At the r2SCAN+SOC level, the (11-20) facet of KScSe2 [R3m, No. 160] (9.8 Å slab) (remark: doubtful: it includes the strain energy of another functional's geometry) shows a specific surface energy of 0.55 J/m^2.

At the SCAN+rVV10 level, the (100) surface of Sr2Pd4As3 [I-4m2] (4.3 Å film) (remark: doubtful: it includes the strain energy of another functional's geometry) shows a specific surface energy of 1.20 J/m^2.

At the DFT (r2SCAN) level, the (100) surface of CaY2O2 [I4/mmm] (7.8 Å film) shows a specific surface energy of 0.82 J/m^2.

At the DFT-PBEsol level, the (110) facet of AgAl3 [P4/nmm, No. 129] (8.1 Å slab) shows a specific surface energy of 1.10 J/m^2.

At the DFT (r2SCAN) level, the (101) facet of EuRu2As2 [I4/mmm, No. 139] (3.9 Å slab) (remark: doubtful: it includes the strain energy of another functional's geometry) shows a specific surface energy of 1.42 J/m^2.

At the PET-OMAD-S (machine-learned potential) level, the (11-20) surface of Al2PAs [P-6m2] (7.3 Å film) shows a specific surface energy of 0.59 J/m^2.

At the HISS+SOC level, the (110) facet of V3Ir [Fm-3m, No. 225] (4.2 Å slab) (remark: doubtful: it includes the strain energy of another functional's geometry) shows a specific surface energy of 3.09 J/m^2.

At the DFT-PBEsol level, the (110) facet of Ca2Ti2SnO8 [C2/m, No. 12] (10.5 Å slab) shows a specific surface energy of 0.88 J/m^2.

At the EAM (force field) level, the (100) surface of W7Ag [Cmmm] (7.9 Å film) shows a specific surface energy of 2.69 J/m^2.

At the PET-OMAD-S (machine-learned potential) level, the (11-20) facet of 3R-CaGe2 [R-3m, No. 166] (5.9 Å slab) shows a specific surface energy of 0.90 J/m^2.

At the PBEsol+D3 level, the (11-20) surface of KNaCd2Sb2 [P-3m1] (7.2 Å film) (remark: doubtful: it includes the strain energy of another functional's geometry) shows a specific surface energy of 0.64 J/m^2.

At the DFT-PBEsol level, the (100) surface of MgAl2GeN4 [I-42m] (9.0 Å film) shows a specific surface energy of 3.60 J/m^2.

At the hybrid DFT (HSE06) level, the (001) facet of CoPd2 [C2/m, No. 12] (11.9 Å slab) (remark: doubtful: it includes the strain energy of another functional's geometry) shows a specific surface energy of 1.03 J/m^2.

According to DFT-PBEsol, the (100) facet of Ti4NbN4 [I4/m, No. 87] (13.3 Å slab) has a specific surface energy of 2.52 J/m^2.

According to DFT (r2SCAN), the (11-20) facet of MgCd2S2Te [P3m1, No. 156] (10.6 Å slab) has a specific surface energy of 0.33 J/m^2.

At the DFT (r2SCAN) level, the (001) facet of epsilon-FeSi-type NiSi (6.7 Å slab) shows a specific surface energy of 0.96 J/m^2.

According to hybrid DFT (HSE06), the (001) surface of BaSr2Pd [Cmcm] (20.7 Å film) (remark: doubtful: it includes the strain energy of another functional's geometry) has a specific surface energy of 0.33 J/m^2.

At the MS-PBEl level, the (10-10) facet of Ag2V3S6Se [P-62m, No. 189] (14.1 Å slab) (remark: doubtful: it includes the strain energy of another functional's geometry) shows a specific surface energy of 0.81 J/m^2.

At the vdW-DF3-opt2 level, the (010) surface of Pd2Ni3GeSi3 [Amm2] (16.1 Å film) (remark: doubtful: it includes the strain energy of another functional's geometry) shows a specific surface energy of 1.79 J/m^2.

At the DFT (r2SCAN) level, the (001) facet of SrPdIn [Pnma, No. 62] (12.7 Å slab) shows a specific surface energy of 0.89 J/m^2.

At the HSEsol level, the (001) facet of BeP2 [P2_1/c, No. 14] (10.3 Å slab) (remark: doubtful: it includes the strain energy of another functional's geometry) shows a specific surface energy of 1.31 J/m^2.

At the PET-OMAD-S (machine-learned potential) level, the (110) facet of Sc4TiIr5 [P4/mmm, No. 123] (4.4 Å slab) shows a specific surface energy of 1.87 J/m^2.

At the DFT (r2SCAN) level, the (11-20) facet of NaPdO6I [P312, No. 149] (10.3 Å slab) shows a specific surface energy of 1.54 J/m^2.

According to EAM (force field), the (100) facet of PtPd6Ag2 [C2/m, No. 12] (8.3 Å slab) has a specific surface energy of 1.56 J/m^2.